First-principles data

Task: estimate the PBEsol result for a neutral native Sr interstitial in monoclinic Sr6AuN (strontium gold nitride) (C2/m) (32-atom simulation cell, with respect to the elemental phases).
Answer: defect formation enthalpy ΔHf 1.3 eV

Task: estimate the r2SCAN+SOC result for a neutral Mo vacancy (site 3 of 3) in NbMo7 (R-3m) (32-atom cell, Mo-rich) (remark: doubtful: it includes the strain energy of another functional's geometry).
Answer: defect formation enthalpy ΔHf 3.6 eV

Q: What does PBEsol give for a neutral La vacancy defect in trigonal LaRh2P2 (lanthanum rhodium phosphide) (P3221) (30-atom simulation cell, with respect to the elemental phases)?
A: The defect formation enthalpy ΔHf is 3.8 eV.

Q: What does r2SCAN+rVV10 give for a neutral Fe vacancy defect in tetragonal Fe2Sr2OSe2F2 (I4/mmm) (36-atom simulation cell, with respect to the elemental phases) (remark: doubtful: it includes the strain energy of another functional's geometry)?
A: The defect formation enthalpy ΔHf is 0.4 eV.

Q: What does PET-OMAD-S (machine-learned potential) give for a neutral Ir vacancy (site 1 of 2) in MoIr6Rh (P-6m2) (24-atom cell, from the pure elements)?
A: The defect formation enthalpy ΔHf is 1.8 eV.

Task: estimate the PBEsol result for a neutral Fe-on-Pt antisite defect in cubic Mo-Fe-Pt compound MoFe4Pt (F-43m) (24-atom simulation cell, with respect to the elemental phases) (remark: doubtful).
Answer: defect formation enthalpy ΔHf 1.0 eV

Task: estimate the r2SCAN result for a neutral B interstitial in monoclinic Rh4Sn3Sb (rhodium tin antimonide) (Pm) (32-atom simulation cell, with respect to the elemental phases).
Answer: defect formation enthalpy ΔHf 0.7 eV

Q: What does rMS-RPBEl give for a neutral Ti-on-Sn antisite defect in tetragonal Zr-Ti-Sn compound Zr2TiSn (P4/mmm) (32-atom simulation cell, with respect to the elemental phases) (remark: doubtful: it includes the strain energy of another functional's geometry)?
A: The defect formation enthalpy ΔHf is 1.6 eV.

Task: estimate the HSE06 result for a neutral Ba vacancy defect (site 2 of 3) in tetragonal BiBa7Sb2O2 (I4/mmm) (24-atom simulation cell, with respect to the elemental phases) (remark: doubtful: it includes the strain energy of another functional's geometry).
Answer: defect formation enthalpy ΔHf 1.1 eV

Q: What does LDA give for a neutral Sc vacancy defect (5-fold site) in tetragonal Sc2S (scandium sulfide) (P4/nmm) (in the sulfur-rich limit, using a cell of 24 atoms) (remark: doubtful: it includes the strain energy of another functional's geometry)?
A: The defect formation enthalpy ΔHf is 0.2 eV.

Q: What does optPBE-vdW give for a neutral Sc vacancy (next to 4 Ag and 9 Sc) in Sc4RuAg (P4/mmm) (24-atom cell, from the pure elements) (remark: doubtful: it includes the strain energy of another functional's geometry)?
A: The defect formation enthalpy ΔHf is 1.2 eV.

Q: What does PET-OMat-S (machine-learned potential) give for a neutral W vacancy (site 3 of 3) in W3VS7Se (P3m1) (36-atom cell, from the pure elements) (remark: doubtful: it includes the strain energy of another functional's geometry)?
A: The defect formation enthalpy ΔHf is 4.8 eV.

Task: estimate the PBEsol result for a neutral Se vacancy defect (site 2 of 4) in triclinic MgPb7Se8 (magnesium lead selenide) (P-1) (32-atom simulation cell, with respect to the elemental phases).
Answer: defect formation enthalpy ΔHf 2.2 eV

Task: estimate the r2SCAN result for a neutral S vacancy defect (next to 3 Mg and 3 Y) in trigonal MgY2S3 (magnesium yttrium sulfide) (P-3m1) (24-atom simulation cell, with respect to the elemental phases).
Answer: defect formation enthalpy ΔHf 4.7 eV

Q: What does r2SCAN give for a neutral As vacancy defect in rhombohedral Y8As3Te4Se (R-3m) (32-atom simulation cell, with respect to the elemental phases)?
A: The defect formation enthalpy ΔHf is 4.5 eV.

Q: What does HSE06 give for a neutral native Sr interstitial in tetragonal Sr-Ca-Y-Pd compound SrCa2YPd (P4/mmm) (30-atom simulation cell, with respect to the elemental phases) (remark: doubtful: it includes the strain energy of another functional's geometry)?
A: The defect formation enthalpy ΔHf is 0.7 eV.